Simulation summary

[ωB97M-V/SMD//B3LYP-D4] the transition state in the aqueous cleavage of the Ga-P bond of GaCl2(H2O)-PH2 (a cluster model of GaP) by OH⁻, 3 further explicit waters, etchant at 1 mol/L, hydrolysis; at this point: Ga-O forms, Ga-P breaks and H transfer: WBI of the Ga–P bond to the leaving group = 0.25, IAO net charge q(Ga) of the central atom = 0.98 e, net atomic charge of the leaving P from IAO population analysis = -0.62 e, Wiberg bond index of the forming Ga–O bond = 0.44
[ωB97M-V/SMD//B3LYP-D4] first intermediate in the aqueous oxidation of the Ga-P bond of GaCl2(H2O)-PH2 (a cluster model of GaP) by H2O2, 3 further explicit waters, etchant at 1 mol/L, multistep oxidation; at this point: with the bond whole and no new group other than water on the metal after the oxidant has split: WBI of the Ga–P bond to the leaving group = 0.76, IAO net charge q(Ga) of the central atom = 0.80 e, net atomic charge of the leaving P from IAO population analysis = 0.94 e
[ωB97M-V/SMD//B3LYP-D4] first transition state in the aqueous cleavage of the Ga-P bond of Ga(OH)2(H2O)-PH2 (a cluster model of GaP) by acid hydrolysis with H3O⁺, 4 further explicit waters, etchant at 1 mol/L, hydrolysis; at this point: H transfer: WBI of the Ga–P bond to the leaving group = 0.79, IAO net charge q(Ga) of the central atom = 1.19 e, net atomic charge of the leaving P from IAO population analysis = 0.03 e
[ωB97M-V/SMD//B3LYP-D4] second transition state in the aqueous oxidation of the Ga-P bond of GaCl2(H2O)-PH2 (a cluster model of GaP) by H2O2, 3 further explicit waters, etchant at 1 mol/L, multistep oxidation; at this point: H transfer: WBI of the Ga–P bond to the leaving group = 0.72, IAO net charge q(Ga) of the central atom = 0.83 e, net atomic charge of the leaving P from IAO population analysis = 0.89 e
[ωB97M-V/SMD//B3LYP-D4] second transition state in the aqueous cleavage of the Ga-P bond of Ga(OH)2(H2O)-PH2 (a cluster model of GaP) by acid hydrolysis with H3O⁺, no further explicit waters, etchant at 1 mol/L, hydrolysis; at this point: Ga-P breaks: WBI of the Ga–P bond to the leaving group = 0.10, IAO net charge q(Ga) of the central atom = 1.42 e, net atomic charge of the leaving P from IAO population analysis = 0.07 e
[ωB97M-V/SMD//B3LYP-D4] aqueous GaCl2(H2O)-PH2, before any attack on the bond shown by the dash: WBI of the Ga–P bond to the leaving group = 0.96, IAO net charge q(Ga) of the central atom = 0.80 e, net atomic charge of the leaving P from IAO population analysis = -0.18 e, highest occupied molecular orbital (HOMO) energy = -9.370 eV, LUMO level (possibly a diffuse orbital) = 0.410 eV
[ωB97M-V/SMD//B3LYP-D4] TS2 for cleavage of the Ga–P bond of the GaP model cluster Ga(OH)2(H2O)-PH2 by HF in water, 4 further explicit waters, etchant at 1 mol/L, a path on which the metal first binds the new group; at this point: Ga-F forms: WBI of the Ga–P bond to the leaving group = 0.70, IAO net charge q(Ga) of the central atom = 1.18 e, net atomic charge of the leaving P from IAO population analysis = 0.36 e, Wiberg bond index of the forming Ga–F bond = 0.12
[ωB97M-V/SMD//B3LYP-D4] first intermediate in the aqueous oxidation of the Ga-P bond of Ga(OH)2(H2O)-PH2 (a cluster model of GaP) by Cl2, 3 further explicit waters, etchant at 1 mol/L, multistep oxidation; at this point: with the bond whole and no new group other than water on the metal after the oxidant has split: WBI of the Ga–P bond to the leaving group = 0.59, IAO net charge q(Ga) of the central atom = 1.23 e, net atomic charge of the leaving P from IAO population analysis = 0.53 e
[ωB97M-V/SMD//B3LYP-D4] the first transition state in the aqueous cleavage of the Ga-P bond of Ga(OH)2(H2O)-PH2 (a cluster model of GaP) by OH⁻, 6 further explicit waters, etchant at 1 mol/L, hydrolysis; at this point: Ga-P breaks: WBI of the Ga–P bond to the leaving group = 0.15, IAO net charge q(Ga) of the central atom = 1.31 e, net atomic charge of the leaving P from IAO population analysis = -0.71 e
[ωB97M-V/SMD//B3LYP-D4] intermediate 1 in the scission of the Ga-P bond of GaP (cluster model Ga(OH)2(H2O)-PH2) by H3PO4 in an aqueous medium, 3 further explicit waters, etchant at 1 mol/L, a path on which the metal first binds the new group; at this point: with the bond whole and a new group other than water on the metal: WBI of the Ga–P bond to the leaving group = 0.98, IAO net charge q(Ga) of the central atom = 1.10 e, net atomic charge of the leaving P from IAO population analysis = -0.20 e
[ωB97M-V/SMD//B3LYP-D4] TS3 (Ga(OH)2(H2O)-PH2 + HF, Ga–P cleavage path, GaP cluster model, aq.), 6 further explicit waters, etchant at 1 mol/L, a path on which the metal first binds the new group; at this point: Ga-P breaks: WBI of the Ga–P bond to the leaving group = 0.27, IAO net charge q(Ga) of the central atom = 1.31 e, net atomic charge of the leaving P from IAO population analysis = 0.15 e
[ωB97M-V/SMD//B3LYP-D4] Ga(OH)2(H2O)-PH2 (GaP cluster model) + H2O at TS1 of aqueous Ga-P bond cleavage, 3 further explicit waters, in pure water, hydrolysis; at this point: H transfer: WBI of the Ga–P bond to the leaving group = 0.73, IAO net charge q(Ga) of the central atom = 1.17 e, net atomic charge of the leaving P from IAO population analysis = -0.02 e
[ωB97M-V/SMD//B3LYP-D4] GaCl2(H2O)-PH2 (GaP cluster model) + H2O at TS1 of aqueous Ga-P bond cleavage, 3 further explicit waters, in pure water, hydrolysis; at this point: H transfer: WBI of the Ga–P bond to the leaving group = 0.79, IAO net charge q(Ga) of the central atom = 0.84 e, net atomic charge of the leaving P from IAO population analysis = 0.07 e
[ωB97M-V/SMD//B3LYP-D4] aqueous Ga(OH)2(H2O)-PH2, before any attack on the bond shown by the dash: WBI of the Ga–P bond to the leaving group = 0.93, IAO net charge q(Ga) of the central atom = 1.12 e, net atomic charge of the leaving P from IAO population analysis = -0.23 e, highest occupied molecular orbital (HOMO) energy = -9.185 eV, LUMO level (possibly a diffuse orbital) = 0.520 eV
[ωB97M-V/SMD//B3LYP-D4] second intermediate in the aqueous cleavage of the Ga-P bond of Ga(OH)2(H2O)-PH2 (a cluster model of GaP) by acetic acid, 3 further explicit waters, etchant at 1 mol/L, a path on which the metal first binds the new group; at this point: with the bond whole and a new group other than water on the metal: WBI of the Ga–P bond to the leaving group = 0.47, IAO net charge q(Ga) of the central atom = 1.21 e, net atomic charge of the leaving P from IAO population analysis = 0.24 e
[ωB97M-V/SMD//B3LYP-D4] the second intermediate in the aqueous oxidation of the Ga-P bond of Ga(OH)2(H2O)-PH2 (a cluster model of GaP) by HO2⁻, 3 further explicit waters, etchant at 1 mol/L, multistep oxidation; at this point: with the bond whole and no new group other than water on the metal after the oxidant has split: WBI of the Ga–P bond to the leaving group = 0.72, IAO net charge q(Ga) of the central atom = 1.12 e, net atomic charge of the leaving P from IAO population analysis = 0.89 e